First-principles data

aluminum antimonate [#4]; HSE06; calculated energy band gap: 4.94 eV